First-principles data

When HfFrCl14 (space group #1) is calculated with r²SCAN+rVV10, the density of electronic states at ε_F is 0.49 per eV per atom.
When Ti2MnLi3S6 (space group #12) is calculated with DFT (r2SCAN), the largest sphere-integrated spin magnetisation is 4.26 Bohr magnetons.
When Y5SbAs4 (space group #87) is calculated with hybrid DFT (HSE06), the calculated E_g (with SOC) is 0.00 eV.
We ran r²SCAN+rVV10 on PuAc2K3Se6 (space group #12) and found that its heat of formation is -2.00 eV atom⁻¹.
We ran DFT (r2SCAN) on SnNb4C2Sb (space group #187) and found that its principal EFG component V_zz at the Sn site is -26.1 ×10²¹ V/m², its tin electric field gradient (EFG) asymmetry parameter is 0.00, its principal EFG component V_zz at the C site is 0.13 ×10²¹ V/m², its carbon electric field gradient (EFG) asymmetry parameter is 0.00, its principal EFG component V_zz at the Sb site is -17.1 ×10²¹ V/m² and its antimony electric field gradient (EFG) asymmetry parameter is 0.00.
We ran DFT (r2SCAN) on Sr5Rh2Ag (space group I4/mcm) and found that its heat of formation is -0.23 eV atom⁻¹.
When NpCaSr2O6 (space group #14) is calculated with r²SCAN+U, the net spin moment is 0.10 μ_B/atom.
When Ba3La2C5O15F2 (space group #12) is calculated with hybrid DFT (HSE06), the calculated band gap is 6.39 eV.
We ran DFT (r2SCAN) on RhCdCsF6 (space group #74) and found that its energy separation between the two highest valence bands is 0.00 eV.
We ran DFT (r2SCAN) on Pd2Mg4Y5 (space group #55) and found that its mean Bader charge on yttrium atoms is 1.23 e, its mean Bader charge on magnesium atoms is -0.18 e and its mean Bader charge on palladium atoms is -2.72 e.
We ran r²SCAN+rVV10 on C10H10AuN2S8 (space group #2) and found that its E_hull is 201 meV/atom, its cohesive energy per atom is 4.44 eV atom⁻¹, its ρ is 2.51 g cm⁻³ and its formation energy per atom including spin-orbit coupling is 0.027 eV atom⁻¹.
We ran r²SCAN+rVV10 on BiAu2Te (space group #166) and found that its interband imaginary permittivity ε″ at 3 eV is 9.9 and its interband imaginary permittivity ε″ at 5 eV is 3.9.